At the hybrid DFT (HSE06) level, K2Li2SrP2 (R-3m) (-3% biaxial strain in the (0001) plane, other dimensions held) shows a theoretical band-gap energy of 0.00 eV.